First-principles data

Sr2CaPd2Pt7 (R-3m, no. 166)
functional: r²SCAN
unscreened intraband plasma energy: 3.49 eV
minimum principal-axis bare plasma energy ħω_p,min: 1.81 eV
Q_LSP (−ε′/ε″) at 633 nm: 0.48
solar-weighted absorptance of an optically thick sample: 36 %
daylight transmittance of a 10 nm film: 23 %
hyperbolic bandwidth: 0.00 eV

PdAlPaO6 (P312, no. 149)
functional: r²SCAN
energy separation between the two highest valence bands: 0.21 eV

Zr5Rh2In4 (Pbam, no. 55)
functional: r²SCAN
mean interband ε″ (800–2500 nm): 40

Rb2LiCoF6 (Immm)
functional: r2SCAN+U
volume: 14 Å³ per atom

LiAmCl4 (I41/a)
functional: r²SCAN
ΔE_hull: 0.0 meV atom⁻¹
cohesion energy: 3.75 eV/atom
density: 4.59 g/cm3
formation energy with SOC: -2.260 eV/atom

Sm3InN (Pm-3m, no. 221)
functional: r²SCAN
mean Bader basin volume V_Bader of Sm: 21.1 Å3
mean Bader basin volume V_Bader of In: 41.9 Å3
mean Bader basin volume V_Bader of N: 14.9 Å3

La3PtGe (Pnma)
functional: r²SCAN
first-neighbor distance r(La–Pt): 2.98 angstrom
first-neighbor distance r(La–Ge): 3.14 angstrom

Hf4Co2In4Sn (P2/m, no. 10)
functional: r²SCAN
first-neighbor distance r(Hf–Co): 2.61 angstrom
first-neighbor distance r(Co–In): 2.77 angstrom
first-neighbor distance r(In–Sn): 3.00 angstrom